First-principles data

* Be3HgS2Te2 (P3m1): r2SCAN (remark: without LO-TO splitting) ω_max(Γ) 720 cm-1
* PbSrBa2Se4 (P2/m), (001) plane strained biaxially by +0.75%: PBEsol (remark: without LO-TO splitting) ω_max(Γ) 142 cm-1
* BaOCl (C2/m): HSE06+D3 (remark: without LO-TO splitting) ω_max(Γ) 892 cm-1
* Zn2MgS3 (P3m1), (0001) plane strained biaxially by +1%: PBEsol (remark: without LO-TO splitting) ω_max(Γ) 374 cm-1
* Sn2Cu (I4/mcm), keeping the AgSn2 lattice: HSE06 (remark: without LO-TO splitting) ω_max(Γ) 94 cm-1
* chalcopyrite AlAgTe2, (110) plane strained biaxially by -1.6%: PBEsol (remark: without LO-TO splitting) ω_max(Γ) 316 cm-1
* AgTa8 (I4/mmm): EAM (force field) (remark: without LO-TO splitting) ω_max(Γ) 160 cm-1
* La2BiO2 (I4/mmm), +1.12% shear strain between [001] and [100]: HSE06 (remark: without LO-TO splitting) ω_max(Γ) 440 cm-1
* AlScN2 (Pmm2): PBEsol (remark: without LO-TO splitting) ω_max(Γ) 756 cm-1
* AlIn3P3As (Amm2), (010) plane strained biaxially by -2.4%: r²SCAN+D3(BJ)-ATM (remark: without LO-TO splitting) ω_max(Γ) 414 cm-1
* K2MgSnS4 (I-42m), on the lattice of K2MgGeS4: PBEsol (remark: without LO-TO splitting) ω_max(Γ) 380 cm-1
* Ti3Ag (P4/mmm): MACE-MPA-0 (machine-learned potential) (remark: without LO-TO splitting) ω_max(Γ) 235 cm-1
* Sc2Se (I4/mmm): PBEsol (remark: without LO-TO splitting) ω_max(Γ) 295 cm-1
* AlZn2CuLa (Imm2): PBEsol (remark: without LO-TO splitting) ω_max(Γ) 266 cm-1
* TaTiBa2O6 (P4/mmm): MACE-MPA-0 (machine-learned potential) (remark: without LO-TO splitting) ω_max(Γ) 556 cm-1
* Cd3N2 (P6_3/mmc): MACE-MPA-0 (machine-learned potential) (remark: without LO-TO splitting) ω_max(Γ) 435 cm-1